| Compound | System | Method | Remark | Result |
|---|---|---|---|---|
| a-InGaZnO4 model prepared by cooling at 3 K/ps | O atom (bonded to 2 In and 1 Zn; 2.96 Å from the defect) at an O vacancy (charge +2; the missing O was bonded to 1 In and 2 Ga; nearest metals Ga at 2.4 Å, Zn at 2.7 Å, Ga at 2.7 Å, In at 2.8 Å and Zn at 2.8 Å) | r2SCAN meta-GGA | not checked against measurements; a learned potential made the glass; without the cell's charged background, about 0.2 eV higher per unit of positive charge; with the core hole its sign may differ | O 1s binding energy shift without final-state effects, relative to the O average in the defect-free film 0.30 eV; initial-state O 1s core-level shift (CLS) from the same atom's binding energy in the pristine structure 0.17 eV |
| amorphous In-Ga oxide (In:Ga = 1:2) | O atom (bonded to 3 Ga; to 1 In and 2 Ga without the defect; 3.06 Å from the defect) at an O vacancy (charge 0; the missing O was bonded to 1 In and 2 Ga; nearest metals Ga at 1.6 Å, Ga at 1.8 Å, In at 2.2 Å, Ga at 3.2 Å and Ga at 3.5 Å) | r2SCAN meta-GGA | not checked against measurements; a learned potential made the glass; with the core hole its sign may differ | O 1s binding energy shift without final-state effects, relative to the O average in the defect-free film 0.14 eV; initial-state O 1s core-level shift (CLS) from the same atom's binding energy in the pristine structure -0.18 eV |
| amorphous In-Ga-Zn-O (In:Ga:Zn = 4:2:3) | O atom (neighbours Ga at 1.81 Å (which has 4 O), Zn at 2.05 Å (4 O), In at 2.14 Å (6 O)), pristine structure from quench run 4 | r2SCAN meta-GGA | not checked against measurements; a learned potential made the glass | O 1s binding energy shift without final-state effects, relative to the O average in the defect-free film -0.24 eV |
| amorphous In-Ga-Zn-O (In:Ga:Zn = 1:3:6) | O atom (bonded to 2 Ga and 1 Zn; 3.03 Å from the defect) at an O vacancy (charge 0; the missing O was bonded to 2 Ga and 1 Zn; nearest metals Ga at 1.3 Å, Ga at 1.7 Å, Zn at 2.3 Å, Ga at 3.1 Å and Zn at 3.1 Å) | r2SCAN meta-GGA | not checked against measurements; a learned potential made the glass; with the core hole its sign may differ | O 1s binding energy shift without final-state effects, relative to the O average in the defect-free film -0.11 eV; initial-state O 1s core-level shift (CLS) from the same atom's binding energy in the pristine structure -0.15 eV |
| amorphous In-Ga-Zn-O (In:Ga:Zn = 10:1:1) | O atom (bonded to 4 In; 3.84 Å from the defect) at an O vacancy (charge +2; the missing O was bonded to 2 In and 1 Ga; nearest metals In at 2.0 Å, In at 2.2 Å, Ga at 2.3 Å, In at 3.6 Å and Zn at 3.8 Å) | r2SCAN meta-GGA | not checked against measurements; a learned potential made the glass; includes a lasting rearrangement of the glass; without the cell's charged background, about 0.2 eV higher per unit of positive charge; with the core hole its sign may differ | O 1s binding energy shift without final-state effects, relative to the O average in the defect-free film 0.44 eV; initial-state O 1s core-level shift (CLS) from the same atom's binding energy in the pristine structure 0.18 eV |
| amorphous In-Ga-Zn-O (In:Ga:Zn = 3:1:1) | O atom (bonded to 2 In and 1 Ga; 2.42 Å from the defect) at interstitial H (charge -1; as H on metal; nearest metals In at 1.8 Å, Zn at 1.9 Å, Ga at 2.7 Å, In at 2.9 Å and In at 3.3 Å) | r2SCAN meta-GGA | not checked against measurements; a learned potential made the glass; usually not the lowest form at this charge; without the cell's charged background, about 0.2 eV higher per unit of positive charge; with the core hole its sign may differ | O 1s binding energy shift without final-state effects, relative to the O average in the defect-free film -0.01 eV; initial-state O 1s core-level shift (CLS) from the same atom's binding energy in the pristine structure 0.02 eV |
| amorphous In-Ga-Zn-O (In:Ga:Zn = 1:1:4) | O atom (bonded to 1 In and 3 Zn; 3.66 Å from the defect) at an O vacancy (charge 0; the missing O was bonded to 4 Zn; nearest metals Zn at 1.7 Å, Zn at 1.8 Å, Zn at 2.0 Å, Zn at 2.1 Å and Zn at 2.8 Å) | r2SCAN meta-GGA | not checked against measurements; a learned potential made the glass; with the core hole its sign may differ | O 1s binding energy shift without final-state effects, relative to the O average in the defect-free film 0.17 eV; initial-state O 1s core-level shift (CLS) from the same atom's binding energy in the pristine structure -0.01 eV |
| amorphous In-Ga-Zn-O (In:Ga:Zn = 4:1:1) | O atom (bonded to 3 In; 1.74 Å from the defect) at interstitial H (charge +1; as a hydroxyl; nearest metals In at 2.6 Å, In at 2.6 Å, In at 2.7 Å, In at 3.2 Å and In at 3.5 Å) | r2SCAN meta-GGA | not checked against measurements; a learned potential made the glass; the structure isn't a minimum in HSE06; without the cell's charged background, about 0.2 eV higher per unit of positive charge; with the core hole its sign may differ | O 1s binding energy shift without final-state effects, relative to the O average in the defect-free film 0.23 eV; initial-state O 1s core-level shift (CLS) from the same atom's binding energy in the pristine structure 0.17 eV |
| a-InGaO (In:Ga = 1:5) | O atom (bonded to 3 Ga; 2.79 Å from the defect) at an O vacancy holding one H (charge -1; as H on metal; the missing O was bonded to 3 Ga; nearest metals Ga at 1.9 Å, Ga at 2.0 Å, Ga at 2.6 Å, Ga at 3.2 Å and Ga at 3.4 Å) | r2SCAN meta-GGA | not checked against measurements; a learned potential made the glass; metals trap two of the electrons, and in HSE06 such forms are almost never as stable as charge +1; without the cell's charged background, about 0.2 eV higher per unit of positive charge; with the core hole its sign may differ | O 1s binding energy shift without final-state effects, relative to the O average in the defect-free film 0.04 eV; initial-state O 1s core-level shift (CLS) from the same atom's binding energy in the pristine structure -0.15 eV |
| amorphous Ga2O3 | O atom (bonded to 3 Ga; 2.82 Å from the defect) at an O vacancy holding one H (charge -1; as H on metal; the missing O was bonded to 4 Ga; nearest metals Ga at 1.2 Å, Ga at 1.5 Å, Ga at 3.2 Å, Ga at 3.4 Å and Ga at 3.4 Å) | r2SCAN meta-GGA | not checked against measurements; a learned potential made the glass; metals trap two of the electrons, and in HSE06 such forms are almost never as stable as charge +1; without the cell's charged background, about 0.2 eV higher per unit of positive charge; with the core hole its sign may differ | O 1s binding energy shift without final-state effects, relative to the O average in the defect-free film 0.42 eV; initial-state O 1s core-level shift (CLS) from the same atom's binding energy in the pristine structure 0.11 eV |
| amorphous Al2O3 on an amorphous InGaZn4O7 substrate | model's only O atom bonded to two Zn and one Al in the amorphous Al2O3 in a stack | PBEsol on HSE06 geometries | atoms' shifts narrowly missed their lab check; one small model of the interface; includes this model's interface dipole | initial-state O 1s BE shift vs. the mean BE inside a-InGaZn4O7 -1.29 eV |
| amorphous In-Ga oxide (In:Ga = 3:1) | O atom (bonded to 1 In and 2 Ga; 3.00 Å from the defect) at an O vacancy (charge +2; the missing O was bonded to 3 In and 1 Ga; nearest metals Ga at 1.9 Å, In at 2.3 Å, In at 2.5 Å, In at 2.5 Å and In at 3.4 Å) | r2SCAN meta-GGA | not checked against measurements; a learned potential made the glass; includes a lasting rearrangement of the glass; without the cell's charged background, about 0.2 eV higher per unit of positive charge; with the core hole its sign may differ | O 1s binding energy shift without final-state effects, relative to the O average in the defect-free film 0.03 eV; initial-state O 1s core-level shift (CLS) from the same atom's binding energy in the pristine structure 0.16 eV |
| a-InZnO (In:Zn = 1:1) | O atom (bonded to 2 In and 2 Zn; 3.53 Å from the defect) at an O vacancy (charge 0; the missing O was bonded to 1 In and 3 Zn; nearest metals In at 1.5 Å, Zn at 1.7 Å, Zn at 2.4 Å, Zn at 2.4 Å and In at 3.4 Å) | r2SCAN meta-GGA | not checked against measurements; a learned potential made the glass; with the core hole its sign may differ | O 1s binding energy shift without final-state effects, relative to the O average in the defect-free film 0.09 eV; initial-state O 1s core-level shift (CLS) from the same atom's binding energy in the pristine structure 0.07 eV |
| a-GaZnO (Ga:Zn = 2:1) | O atom (bonded to 3 Ga; 2.64 Å from the defect) at an O vacancy holding one H (charge +1; as H on metal; the missing O was bonded to 3 Ga; nearest metals Ga at 1.8 Å, Ga at 2.0 Å, Ga at 2.3 Å, Ga at 3.3 Å and Zn at 3.4 Å) | r2SCAN meta-GGA | not checked against measurements; a learned potential made the glass; without the cell's charged background, about 0.2 eV higher per unit of positive charge; with the core hole its sign may differ | O 1s binding energy shift without final-state effects, relative to the O average in the defect-free film 0.35 eV; initial-state O 1s core-level shift (CLS) from the same atom's binding energy in the pristine structure 0.38 eV |
| a-InGaO (In:Ga = 2:1) | O atom (bonded to 4 In; 3.88 Å from the defect) at interstitial H (charge -1; as a hydroxyl; nearest metals In at 2.5 Å, Ga at 2.5 Å, In at 2.6 Å, In at 2.6 Å and In at 2.9 Å) | r2SCAN meta-GGA | not checked against measurements; a learned potential made the glass; it may ionize in a larger cell; metals trap two of the electrons, and in HSE06 such forms are almost never as stable as charge +1; includes a lasting rearrangement of the glass; without the cell's charged background, about 0.2 eV higher per unit of positive charge; with the core hole its sign may differ | O 1s binding energy shift without final-state effects, relative to the O average in the defect-free film 0.03 eV; initial-state O 1s core-level shift (CLS) from the same atom's binding energy in the pristine structure -0.07 eV |
| amorphous In-Ga-Zn oxide (In:Ga:Zn = 2:1:1) | O atom (bonded to 3 In and 1 Zn; 3.37 Å from the defect) at an O vacancy (charge 0; the missing O was bonded to 1 In, 1 Ga and 2 Zn; nearest metals In at 1.5 Å, Ga at 1.8 Å, Zn at 1.8 Å, Zn at 2.8 Å and Ga at 3.7 Å) | r2SCAN meta-GGA | not checked against measurements; a learned potential made the glass; with the core hole its sign may differ | O 1s binding energy shift without final-state effects, relative to the O average in the defect-free film 0.26 eV; initial-state O 1s core-level shift (CLS) from the same atom's binding energy in the pristine structure -0.01 eV |
| ZrO2/SiO2/(001) Si heterostructure | model's only O atom bonded to three Zr in the amorphous SiO2 on the channel's lower face in a stack | PBEsol on HSE06 geometries | atoms' shifts narrowly missed their lab check; one small model of the interface; includes this model's interface dipole | initial-state O 1s binding-energy shift (relative to the mean line inside the amorphous SiO2 on the channel's upper face) 0.02 eV |
| amorphous In-Ga-Zn oxide (In:Ga:Zn = 2:1:2) | O atom (bonded to 2 In, 1 Ga and 1 Zn; 2.52 Å from the defect) at an O vacancy holding one H (charge +1; as H on metal; the missing O was bonded to 1 In, 1 Ga and 2 Zn; nearest metals Zn at 2.0 Å, Zn at 2.0 Å, Ga at 2.2 Å, In at 2.9 Å and Zn at 3.1 Å) | r2SCAN meta-GGA | not checked against measurements; a learned potential made the glass; includes a lasting rearrangement of the glass; without the cell's charged background, about 0.2 eV higher per unit of positive charge; with the core hole its sign may differ | O 1s binding energy shift without final-state effects, relative to the O average in the defect-free film 0.13 eV; initial-state O 1s core-level shift (CLS) from the same atom's binding energy in the pristine structure 0.17 eV |
| amorphous In2O3 | O atom (bonded to 3 In; 3.24 Å from the defect) at an O vacancy (charge 0; the missing O was bonded to 4 In; nearest metals In at 1.8 Å, In at 2.2 Å, In at 2.9 Å, In at 3.0 Å and In at 3.1 Å) | r2SCAN meta-GGA | not checked against measurements; a learned potential made the glass; it may ionize in a larger cell; includes a lasting rearrangement of the glass; with the core hole its sign may differ | O 1s binding energy shift without final-state effects, relative to the O average in the defect-free film -0.09 eV; initial-state O 1s core-level shift (CLS) from the same atom's binding energy in the pristine structure -0.23 eV |
| amorphous In-Zn oxide (In:Zn = 1:2) | O atom (bonded to 3 Zn; 3.33 Å from the defect) at an O vacancy holding one H (charge +1; as H on metal; the missing O was bonded to 3 In and 1 Zn; nearest metals Zn at 2.1 Å, In at 2.1 Å, In at 2.6 Å, In at 3.1 Å and In at 3.2 Å) | r2SCAN meta-GGA | not checked against measurements; a learned potential made the glass; without the cell's charged background, about 0.2 eV higher per unit of positive charge; with the core hole its sign may differ | O 1s binding energy shift without final-state effects, relative to the O average in the defect-free film -0.51 eV; initial-state O 1s core-level shift (CLS) from the same atom's binding energy in the pristine structure 0.08 eV |
| a-GaZnO (Ga:Zn = 1:2) | O atom (bonded to 3 Ga; 2.50 Å from the defect) at interstitial H (charge -1; as a hydroxyl; nearest metals Ga at 2.3 Å, Ga at 2.5 Å, Ga at 2.6 Å, Zn at 3.1 Å and Zn at 3.1 Å) | r2SCAN meta-GGA | not checked against measurements; a learned potential made the glass; metals trap two of the electrons, and in HSE06 such forms are almost never as stable as charge +1; without the cell's charged background, about 0.2 eV higher per unit of positive charge; with the core hole its sign may differ | O 1s binding energy shift without final-state effects, relative to the O average in the defect-free film -0.09 eV; initial-state O 1s core-level shift (CLS) from the same atom's binding energy in the pristine structure -0.18 eV |
| amorphous In-Ga-Zn oxide (In:Ga:Zn = 1:3:2) | O atom (of a hydroxyl; neighbours Ga at 1.89 Å (which has 4 O), Zn at 2.10 Å (4 O); H at 0.970 Å; 0.97 Å from the defect) at interstitial H (charge +1; as a hydroxyl; nearest metals Ga at 2.3 Å, Zn at 2.4 Å, Ga at 3.3 Å, Zn at 3.3 Å and Zn at 3.4 Å) | r2SCAN meta-GGA | not checked against measurements; a learned potential made the glass; without the cell's charged background, about 0.2 eV higher per unit of positive charge; with the core hole its sign may differ | O 1s binding energy shift without final-state effects, relative to the O average in the defect-free film 1.07 eV; initial-state O 1s core-level shift (CLS) from the same atom's binding energy in the pristine structure 1.54 eV |
| amorphous In-Ga-Zn-O (In:Ga:Zn = 5:1:3) | O atom (bonded to 2 In and 1 Ga; 2.67 Å from the defect) at an O vacancy holding two H (charge +2; as one H on metal and a hydroxyl; the missing O was bonded to 3 In and 1 Ga; nearest metals Ga at 1.8 Å, In at 2.3 Å, In at 2.3 Å, In at 2.3 Å and In at 3.5 Å) | r2SCAN meta-GGA | not checked against measurements; a learned potential made the glass; without the cell's charged background, about 0.2 eV higher per unit of positive charge; with the core hole its sign may differ | O 1s binding energy shift without final-state effects, relative to the O average in the defect-free film 0.50 eV; initial-state O 1s core-level shift (CLS) from the same atom's binding energy in the pristine structure 0.55 eV |
| amorphous In-Ga-Zn-O (In:Ga:Zn = 2:2:1) | O atom (bonded to 2 In, 1 Ga and 1 Zn; to 1 In, 1 Ga and 1 Zn without the defect; 2.55 Å from the defect) at interstitial H (charge -1; as H on metal; nearest metals In at 1.9 Å, In at 2.0 Å, Zn at 2.5 Å, Ga at 2.7 Å and Zn at 3.1 Å) | r2SCAN meta-GGA | not checked against measurements; a learned potential made the glass; usually not the lowest form at this charge; includes a lasting rearrangement of the glass; without the cell's charged background, about 0.2 eV higher per unit of positive charge; with the core hole its sign may differ | O 1s binding energy shift without final-state effects, relative to the O average in the defect-free film -0.26 eV; initial-state O 1s core-level shift (CLS) from the same atom's binding energy in the pristine structure 0.02 eV |